compound & space group & case & theory & K$_{0}$ [GPa] \\
\hline
monoclinic ZnCe$_{2}$ & C2/c & - & r2SCAN meta-GGA & 50 \\
hexagonal MgYGe & P$\bar{6}$2m & - & DFT-LDA & 75 \\
monoclinic Sn$_{4}$Ni$_{3}$ & C2/m & - & r2SCAN meta-GGA & 113 \\
cubic InSr$_{3}$O & Pm$\bar{3}$m & - & r²SCAN+rVV10 & 44 \\
hexagonal Ru$_{3}$Zr$_{3}$Ge$_{2}$B & P$\bar{6}$2m & - & r2SCAN meta-GGA & 197 \\
orthorhombic ZnDyRbTe$_{3}$ & Cmcm & - & r2SCAN meta-GGA & 21 \\
Cu4MnTe4 & P-3m1 & - & r2SCAN meta-GGA & 30 \\
monoclinic Ir$_{3}$Fe$_{9}$B$_{4}$ & Pm & - & r2SCAN meta-GGA & 231 \\
CuGaOS & P4/nmm & - & r2SCAN meta-GGA & 115 \\
rhombohedral Ba$_{6}$SrZrB$_{6}$O$_{18}$ & R$\bar{3}$ & - & r2SCAN meta-GGA & 70 \\
orthorhombic Sc$_{5}$Sb$_{4}$Se & Immm & - & r2SCAN meta-GGA & 73 \\
Dy2FeCo2 & Immm & - & r2SCAN meta-GGA & 96 \\
tetragonal Rh$_{4}$ThB$_{4}$ & P4$_{2}$/nmc & - & DFT (PBEsol) & 259 \\
tetragonal Zn$_{4}$Mg$_{8}$Ba & I4/mmm & - & r2SCAN meta-GGA & 44 \\
LuRu & Pm-3m & - & r2SCAN meta-GGA & 136 \\
rhombohedral Al$_{2}$Se$_{3}$ & R$\bar{3}$m & - & r²SCAN+D4 & 39 \\
tetragonal Ta$_{2}$Te & P4/nmm & - & r²SCAN+D4 & 66 \\
cubic Zr$_{3}$ScN$_{4}$ & Pm$\bar{3}$m & - & r²SCAN+rVV10 & 258 \\
LaInO & P4/nmm & - & r2SCAN meta-GGA & 62 \\
double perovskite RhZnLa$_{2}$O$_{6}$ & - & - & r2SCAN meta-GGA & 165 \\
tetragonal CuPt$_{3}$Sr$_{2}$Si$_{4}$ & P$\bar{4}$m2 & - & r2SCAN meta-GGA & 119 \\
tetragonal NiSrSi$_{3}$ & I4mm & - & r2SCAN meta-GGA & 97 \\
Fe2Ni3 & C2/m & - & r2SCAN meta-GGA & 200 \\
orthorhombic AlGaInScO$_{6}$ & Pna2$_{1}$ & spin-restricted & r2SCAN meta-GGA & 170 \\
Cr3Al & Pm-3n & - & r2SCAN meta-GGA & 88 \\
hexagonal Ta$_{2}$MgBa$_{3}$O$_{9}$ & P6$_{3}$/mmc & - & r2SCAN meta-GGA & 119 \\
hexagonal NaBC & P6$_{3}$/mmc & - & r²SCAN+rVV10 & 145 \\
orthorhombic Mn$_{3}$B$_{2}$O$_{6}$ & Pnnm & - & r²SCAN+U & 133 \\
triclinic Cr$_{7}$P$_{6}$O$_{24}$ & P$\bar{1}$ & - & r²SCAN+rVV10 & 147 \\
orthorhombic WRa$_{2}$O$_{5}$ & Pnma & - & r²SCAN+rVV10 & 91 \\
Mo4Co2C & Fd-3m & - & r2SCAN meta-GGA & 285 \\
triclinic CaNi$_{8}$Co$_{3}$P$_{8}$O$_{32}$ & P1 & - & r²SCAN+U & 103 \\